## Ru5Rh(010) slab (Cm, #8), 8.1 Å slab
SOGGA results
electronic density of states near the Fermi level (within about 0.2 eV): 1.495 states/eV per atom

## Cs2SrCdAs2 (P-4m2, #115), Ra at the Cs position (Ra_{Cs}), site fraction 1/8
r2SCAN meta-GGA results
ΔE_sub: 0.0 eV

## C15 ZrMo2, W at the Mo position (W_{Mo}), with 25% tungsten
DFT-LDA results
electronic density of states near the Fermi level (within about 0.4 eV): 0.614 states/eV per atom

## CdPbS2 (C2/m, #12)
PET-OMat-S (machine-learned potential) results
average volume per atom: 24 Å3/atom

## Cd5S4Te (I-4m2), Sb substituting for Te, 1 in 5
HSE06 hybrid DFT results
remark: doubtful
theoretical widest gap in the density of states around EF: 0.767 eV
measured: CdS0.8Te0.2 (alloy): optical gap = 2.0 eV (film, direct allowed transition, Tauc plot)

## Co2Cu5 (Immm), (100) surface, 6.1 Å film
MS0 results
work function φ: 4.3 eV

## Li4Mg4Bi3As (P-43m)
GW (G0W0@r²SCAN) results
theoretical VBM–CBM gap: 1.4 eV

## SrMgRh2Ge2 (P4mm)
r2SCAN meta-GGA results
electronic density of states near the Fermi level (within about 0.4 eV): 0.378 states/eV per atom

## TaNb4Ge3 (I4/mcm, #140)
r2SCAN meta-GGA results
length of lattice vector a: 10.16 Å
lattice parameter c: 5.160 Å
ρ_calc: 9.601 g/cm3
average distance from each atom to its closest neighbor: 2.669 Å
shortest interatomic distance: 2.580 Å

## In6NP5 (P3m1, #156), As at the N position (As_{N}), site fraction 1/4
MACE-MPA-0 (machine-learned potential) results
ΔE_sub: -1.9 eV

## WPdNi6 (P4/mmm), neutral W vacancy, 32-atom cell
DFT (PBEsol) results
electronic density of states near the Fermi level (within about 0.4 eV): 1.413 states/eV per atom
spin polarisation of the electronic states near the Fermi level: -16.54 %
total magnetic moment per cell: 4.1 Bohr magnetons
largest local magnetic moment (spin contribution): 0.243 Bohr magnetons

## Ca6Si2O (P21/c), Sr substituting for Ca (site 1 of 3), 1 in 24
r2SCAN meta-GGA results
length of lattice vector a: 6.778 Å
b-axis lattice constant: 6.912 Å
lattice parameter c: 11.81 Å
average distance from the dopant atom to the nearest neighboring atom: 2.532 Å
lattice volume change on a per-atom basis: 1.136 %

## Ba4AgIn (P4/mmm)
SOGGA results
electronic density of states near the Fermi level (within about 0.2 eV): 1.170 states/eV per atom

## Ir4PtAl5(110) slab (P4/mmm, #123), 4.1 Å slab
DFT (PBEsol) results
γ_surf: 2.4 J/m2

## WSTe (R3m, #160), atomically thin sheet, 4-layer
HISS results
remark: doubtful
valence band maximum below the vacuum level: 4.0 eV

## Ir3Fe3Ni (Cmcm, #63)
r2SCAN meta-GGA results
remark: not the ground state
total magnetic moment per atom: 1.5 μB per atom